Calculated properties

Q: What does rev-vdW-DF2 give for RhCl adsorbed on Si-terminated MnP-type RhSi(011) (axes b < a < c) precovered with 15.2 Si per nm² (1.58 nm² cell) (remark: the surface itself rearranges)?
A: The d_min(Rh–Si), adsorbate Rh to surface Si is 2.33 Å, the d_min(Cl–Si), adsorbate Cl to surface Si is 2.17 Å and the d(Rh–Cl) in the adsorbate is 2.80 Å.